Simulation summary

compound, case, method, remark, energetically favored charge state with EF at the top of the valence band of monolayer WSe₂ [e], q_stable (EF = E_CBM of monolayer WSe₂) [e]
O vacancy near the interface of amorphous Al₂O₃ on monolayer WSe₂, "layer: amorphous Al₂O₃, distance from interface 2: 5.5 Å, bonded atoms: 3 Al", r2SCAN+rVV10, one site in one model; shallow levels aren't counted; includes a wider rearrangement of the stack; a lower structure may be missing, 2, 0.00